Computed values

HSE06 on r2SCAN+rVV10 geometries predicts that Sr-doped tetragonal (P42/nmc) Hf0.5Zr0.5O2 with Sr on 3.12% of cation sites and compensating vacancies on 1.56% of O sites (coherent with the (001) plane of the polar phase at 0% biaxial strain, in its own most stable orientation, one SQS supercell (Zr16Hf15SrO63)) (remark: not checked against measurements; the tetragonal cell is distorted, and is tetragonal only on average) has a calculated band gap (counting any defect levels) of 5.63 eV.
r²SCAN gives Sn at the Σ7 (321)[-111] symmetric tilt grain boundary in fcc Au (one solute atom per 0.95 nm²) (remark: this method missed its lab check) a segregation energy from a substitutional site in bulk Au (negative if bound) (most stable site) of -0.48 eV.
HSE06 on r2SCAN geometries gives silica in P3_121, no. 152 (α-quartz type, uniaxial deformation normal to (10-10), no lateral cell relaxation) (remark: not checked against measurements) an ideal strength in uniaxial strain (estimated at r2SCAN's peak strain) of 54.8 GPa.
r²SCAN predicts that monoclinic (P21/c) HfO2 with Er on 18.8% of the cation sites and compensating vacancies on 4.69% of the O sites (stress-free, one quasi-random Hf26Er6O61 cell) (remark: not checked against measurements; the polar phase is strongly distorted) has an energy relative to the polar Pca21 phase of -21.4 meV per formula unit.
PBE0-D3(BJ) predicts that gaseous PtI2 (remark: spin-orbit coupling is treated only roughly) has an energy of the broken-symmetry singlet relative to the triplet of 19.5 kJ/mol.
r2SCAN on r2SCAN+rVV10 geometries gives an unsupported 10-cation-layer (011) slab cleaved from ferroelectric o-ZrO2 (Pca21) (without surface passivation, polar axis along [001], surfaces designated by the film's polarization as cut) (remark: not checked against measurements) an energy of the crystal that it was cut from relative to the bulk monoclinic (P21/c) phase of 50.0 meV per cation.
ωB97M-V//ωB97X-D3(BJ) predicts that Ru(CO)4⁺ formation from gaseous RuCl(CO)4⁺ by neutral loss of Cl (remark: not checked against measurements) has a dissociation energy at 0 K of 2.57 eV.
r2SCAN+rVV10 + transition-state theory with a kT/h prefactor predicts that near-interface trivalent silicon (two Si back bonds, one O back bond), HfO2/SiO2 bilayer on Si(001) (0.6 Å into the Si from interface 1, the upper (001) face of Si against SiO2, total charge 0, reaction: Si• + H2S → Si-SH + H) (remark: one path at one site in one model; the released atom ends up bonded, not free; more than one step, with one saddle converged; not checked against measurements) has a log10 of the zero-point-corrected forward rate per second (at 125 °C) of 9.1, a log10 of the zero-point-corrected forward rate per second (at 400 °C) of 10.9, a log10 of the zero-point-corrected reverse rate per second (at 125 °C) of -4.1 and a log10 of the zero-point-corrected reverse rate per second (at 400 °C) of 3.1.
transition-state theory with Eckart tunneling on r2SCAN-D4//ωB97X-D3(BJ) gives the gas-phase reaction Ru(dmbd)(CO)2 + Si(NH2)4 → RuH(NHSi(NH2)3)(dmbd)(CO)2 (second reactant: a molecular model of an amino group; surface modeled: silicon nitride; dmbd: 2,3-dimethylbutadiene) (remark: not checked against measurements; the pair has a much lower bound form, so the molecule may stay on the site instead; part of the path wasn't followed, so the barrier may be higher) a log10 of the rate constant in cm³ molecule⁻¹ s⁻¹ (100 °C, high-pressure limit) of -25.6, a log10 of the rate constant in cm³ molecule⁻¹ s⁻¹ (200 °C, high-pressure limit) of -23.6, a log10 of the rate constant in cm³ molecule⁻¹ s⁻¹ (300 °C, high-pressure limit) of -22.2 and a log10 of the rate constant in cm³ molecule⁻¹ s⁻¹ (400 °C, high-pressure limit) of -21.2.
transition-state theory on rev-vdW-DF2//r2SCAN+rVV10 gives the reaction Hhfac → hfac* + H* (by O-H scission; Hhfac = hexafluoroacetylacetone (enol)) on clean Mo(110) (in-plane cell area 1.12 nm², pressure of the gas 10 Pa) (remark: this method missed its lab check on sticking probabilities; a lower path may exist; with estimated vibrations) a log10 of the rate constant of the reaction from the adsorbed state in s⁻¹ (250 °C) of 6.6.
r²SCAN gives Sn-doped t-ZrO2 (P42/nmc, 12.5% Sn on cation sites) (fully relaxed, single Zr28Sn4O64 SQS) (remark: the same calculation in r2SCAN+rVV10 missed its lab check; the tetragonal cell is distorted, and is tetragonal only on average; functionals disagree widely) a mean static permittivity (at fixed strain) of 111.3, a lowest principal static permittivity (at fixed strain) of 17.9, a middle principal static permittivity (at fixed strain) of 62.4 and a highest principal static permittivity (at fixed strain) of 253.8.
HSE06 gives amorphous indium gallium zinc oxide (In:Ga:Zn = 10:1:1 in atomic ratio) with interstitial fluorine (fluoride site at q = -1, F–In bond lengths 2.16, 2.33 and 2.52 Å, EF at the CBM, referenced to ½F2) (remark: a learned potential made the glass; not checked against measurements; one site in one model) a formation energy (charge -1) of -2.85 eV.